{"compound": "C-on-Si substitution near the SiO₂/4H-SiC interface in polar-face model 3", "system": "SiC side of interface 2 between C-face 4H-SiC(000-1) and SiO₂, depth 1.6 Å, site with bonds to 4 C", "method": "hybrid DFT (HSE06)", "remark": "one site in one model; this method missed its lab check", "C-13 Fermi contact hyperfine constant A_iso of the most spin-polarized atom, charge state +1 [MHz]": 18.1}
{"compound": "C_O with added F near the a-Al₂O₃/a-InGaZnO₄ interface", "system": "1.2 angstroms inside the InGaZnO₄ (amorphous) from interface 1", "method": "hybrid DFT (HSE06)", "remark": "one site in one model; its depth differs with its charge; this method missed its lab check", "C-13 Fermi contact hyperfine constant A_iso of the most spin-polarized atom, charge state 0 [MHz]": 55.2}